First-principles data

At the DFT (PBEsol) level, Pd2CaSiAs in I4mm shows a lowest optical phonon at the zone centre (negative if imaginary) of 95.63 cm⁻¹, a resistivity from phonons at 300 K (in the basal plane) of 42.17 μΩ cm, a resistivity from phonons at 300 K (along c) of 16.16 μΩ cm, an electron-phonon coupling constant λ of 0.497 and an electrons' mean free path at 300 K of 5.613 nm. According to HSE06 hybrid DFT, NiSi2 in Fm-3m (applied [110]–[001] shear of +2.25%) has a lowest optical phonon at the zone centre (negative if imaginary) of 301.8 cm⁻¹. At the HSE06 hybrid DFT level, Nb2TiSi2C5 in P3m1 (constrained to the ZrNb2Si2C5 lattice) shows a lowest optical phonon at the zone centre (negative if imaginary) of 67.76 cm⁻¹. At the Stillinger-Weber (force field) level, Zn3Cd3SeTe5 in P3m1 (uniaxial ε_[0001] = +3%, ε⊥ = 0) shows a lowest optical phonon at the zone centre (negative if imaginary) of 28.05 cm⁻¹. At the r2SCAN meta-GGA level, RbBrF2 in R-3m (-0.75% isotropic strain within the (0001) plane) shows a lowest optical phonon at the zone centre (negative if imaginary) of 67.80 cm⁻¹, a mean electronic relative permittivity of 2.115, a long-wavelength refractive index (mean over directions) of 1.454 and a birefringence (extraordinary less ordinary index) of 0.203. At the PET-MAD-S 1.6 (machine-learned potential) level, Sc2BiSe in R-3m (on the lattice of In2BiSe) shows a lowest optical phonon at the zone centre (negative if imaginary) of 80.52 cm⁻¹. At the PET-OMat-S+D3(BJ) (machine-learned potential) level, Ag3K3Sb2 in R-3m shows a lowest optical phonon at the zone centre (negative if imaginary) of 46.64 cm⁻¹, a mean lattice thermal conductivity at 300 K of 0.593 W/(m K), a lattice thermal conductivity across the c axis at 300 K of 0.612 W/(m K), a lattice thermal conductivity along the c axis at 300 K of 0.554 W/(m K) and a mean lattice thermal conductivity at 300 K with a single isotope of each element of 0.594 W/(m K). According to DFT (PBEsol), Cu2Nb in I4/mmm has a lowest optical phonon at the zone centre (negative if imaginary) of 159.4 cm⁻¹. According to r2SCAN meta-GGA, Cs2FrI2Br in Cm has a lowest optical phonon at the zone centre (negative if imaginary) of 21.69 cm⁻¹, a mean electronic relative permittivity of 2.602 and a long-wavelength refractive index (mean over directions) of 1.613. At the PET-OMat-S (machine-learned potential) level, Mo3Ir in Pm-3n (-2% uniaxial strain along [111]) shows a lowest optical phonon at the zone centre (negative if imaginary) of 17.80 cm⁻¹. At the r2SCAN meta-GGA level, AlNaNH in P63mc shows a lowest optical phonon at the zone centre (negative if imaginary) of 107.0 cm⁻¹. At the MACE-MPA-0 (machine-learned potential) level, HgZn3Se2Te2 in R3m (+2% uniaxial strain along [1-100]) shows a lowest optical phonon at the zone centre (negative if imaginary) of 25.00 cm⁻¹. According to PET-OMat-S (machine-learned potential), La3Cu in P4/mmm has a lowest optical phonon at the zone centre (negative if imaginary) of 56.19 cm⁻¹. According to r2SCAN+D3(BJ), SnGaSe3 in P-31m (-0.75% isotropic strain within the (0001) plane) has a lowest optical phonon at the zone centre (negative if imaginary) of 37.84 cm⁻¹. At the DFT (PBEsol) level, AlSr3O4F in I4/mcm shows a lowest optical phonon at the zone centre (negative if imaginary) of 67.08 cm⁻¹, a mean electronic relative permittivity of 3.479, a long-wavelength refractive index (mean over directions) of 1.865 and a birefringence (extraordinary less ordinary index) of -0.008. According to r2SCAN meta-GGA, AlKO2 in P63/mmc has a lowest optical phonon at the zone centre (negative if imaginary) of 96.19 cm⁻¹, a mean electronic relative permittivity of 3.050, a long-wavelength refractive index (mean over directions) of 1.747 and a birefringence (extraordinary less ordinary index) of 0.018. Experimentally, AlKO2 (cubic, Fd-3m) has a refractive index of 1.603 (single crystal, at 589 nm).